DFT results

At the GGA-PBEsol level, the (100) surface of SrRu2SiP (space group I4mm) (6.2 Å film) shows a work function Φ of 3.93 eV.
According to HSE, Li<sub>2</sub>CaGe (space group Fm-3m, cubic) (remark: doubtful: it includes the strain energy of another functional's geometry) has a formation enthalpy of -0.46 eV atom⁻¹.
At the r²SCAN level, V substituting for Zn (site 1 of 3) in Cd3HgZn3Te7 (space group R3m) (1 in 9) shows a ΔE<sub>sub</sub> of 0.72 eV.
At the vdW-DF3-opt1 level, D022 TaAl<sub>3</sub> (space group I4/mmm, tetragonal) shows a density of states within about 0.4 eV of the Fermi energy of 0.192 states/eV per atom.
According to HISS, the (100) surface of FrAgF5 (space group C2/m) (8.9 Å film) has a density of states within about 0.2 eV of the Fermi energy of 0.059 states/eV per atom.
According to PET-OMat-S (machine-learned potential), Hf<sub>8</sub>Sn (space group I4/mmm, tetragonal) has a bulk modulus K of 102 GPa.
According to PET-OMat-S (machine-learned potential), HfTa<sub>2</sub>WC<sub>4</sub> (space group R3m, rhombohedral) has a formation enthalpy of -0.55 eV atom⁻¹.
At the HSE12 level, the point defect Zn<sub>Ga</sub> (next to 1 In, 2 S and 1 Se) in a sheet of In<sub>3</sub>Ga<sub>3</sub>SSe<sub>5</sub> (substitution level 1/9) (remark: doubtful) shows a CBM depth below vacuum of 5.29 eV.
According to r²SCAN, the neutral point defect Va<sub>Hf</sub> in HfZr<sub>3</sub>Sb<sub>2</sub>P<sub>2</sub> (space group P3m1, trigonal) (32-atom supercell) has a density of states within about 0.4 eV of the Fermi energy of 0.429 states/eV per atom.
According to PET-MAD-S 1.6 (machine-learned potential), Nb3Ti3Ge2Si (space group P-62m) has a G<sub>VRH</sub> of 87.19 GPa, an isotropic Young's modulus in the Voigt–Reuss–Hill (VRH) scheme of 220.5 GPa, a single-crystal elastic constant C11 of 273.0 GPa, a single-crystal elastic constant C12 of 93.19 GPa, a single-crystal elastic constant C13 of 108.5 GPa and a single-crystal elastic constant C33 of 240.1 GPa.
At the PET-OMAD-S (machine-learned potential) level, the neutral point defect Ag<sub>Al</sub> (site 4 of 4) in AgCuAl<sub>4</sub> (space group P3m1, trigonal) (vs. pure elements, 24 atoms/cell) shows a formation enthalpy of 0.13 eV.
At the r²SCAN+rVV10 level, a (11-20)-oriented CoNiCu<sub>6</sub> surface (space group P3m1, trigonal) (6.2 Å slab) shows a density of states within about 0.2 eV of the Fermi energy of 0.489 states/eV per atom, a near-E<sub>F</sub> spin polarization of -41.35 % and a largest local magnetic moment (spin contribution) of 2.097 μB.
According to r²SCAN, the point defect Rb<sub>Cs</sub> in CsYbCl<sub>3</sub> (space group R-3m, rhombohedral) (substitution level 1/7) has a lattice parameter a of 7.633 angstrom, a c-axis lattice parameter of 9.385 angstrom, a mean dopant–neighbour distance over the 12 closest atoms of 3.799 angstrom and a volume change per atom of -0.244 %.
According to r²SCAN, Ag<sub>2</sub>CdSiS<sub>3</sub>Se (space group Cm, monoclinic) has an electron effective mass m* of 0.19 m_e.
At the HSE03 level, a (001)-oriented InHBr surface (space group C2/m, monoclinic) (4.5 Å slab) shows a CBM depth below vacuum of 2.39 eV.
According to WC, the point defect In<sub>Ga</sub> (site 1 of 4) in Ga<sub>6</sub>P<sub>2</sub>As<sub>3</sub>Sb (space group Pmm2, orthorhombic) (substitution level 1/12) (remark: doubtful: it includes the strain energy of another functional's geometry) has a ΔE<sub>sub</sub> of 0.40 eV.